Calculated properties

formula	space group	theory	first-order pressure coefficient of the electronic gap [meV/GPa]	calculated volume deformation potential of the band gap aV [eV]	calculated V(∂Eg^dir/∂V) [eV]	bulk modulus (K) [GPa]
Sn2SF2	C2/m	r2SCAN+rVV10	-178	3.96	3.17	22.3